formula  space group  case  method  remark  result
Pt(111)/amorphous SiO2/Pt(111) stack  -  model's 19 Pt atoms bonded to nine Pt in the electrode in a stack  PBEsol on r2SCAN geometries  atoms' shifts narrowly missed their lab check; one small model of the interface; the stack has a lower, rebuilt form  mean Pt 4f XPS binding-energy shift (initial-state approximation, referenced to the mean line position inside the electrode) -0.42 eV; minimum initial-state Pt 4f binding energy minus the mean value inside the electrode -0.50 eV; maximum initial-state Pt 4f binding energy minus the mean value inside the electrode -0.34 eV
gaseous MnH  -  name: manganese monohydride  B2GP-PLYP-D3(BJ)//ωB97X-D3(BJ)  the quintet is spin-contaminated, so the true gap may differ much; a ground state's spin is unsure  spin-state splitting Eel(quintet) − Eel(septet) 0.21 eV
t-Hf0.5Zr0.5O2 (space group P42/nmc) co-doped with 3.12% Al and 3.12% Y on cation sites plus 1.56% compensating V_O per O site  -  stress-free, Hf15Zr15AlYO63 SQS supercell, one configuration  LDA  the same calculation in r2SCAN+rVV10 missed its lab check  direction-averaged clamped-strain static permittivity 40.3; lowest principal static dielectric constant at constant strain 20.8; intermediate principal clamped static permittivity ε^S 48.0; largest principal static εr at constant strain 52.1
hexagonal YRu3B2  P6/mmm, No. 191  cell and coordinates from the r²SCAN meta-GGA  r2SCAN + Boltzmann transport with a constant mean free path  this method missed its lab check; the bands' parts of the mean Hall coefficient nearly cancel, so unequal scattering could change even its sign  initial slope dρ_H/dB of the ordinary Hall resistivity for B ∥ a at 295 K (negative if electron-like) 0.290 ×10⁻¹⁰ m³/C; low-field ordinary Hall coeff. (295 K, B ∥ c, n-type negative) 0.382 ×10⁻¹⁰ m³/C; ordinary ⟨RH⟩ (295 K, B → 0, orientation average) 0.321 ×10⁻¹⁰ m³/C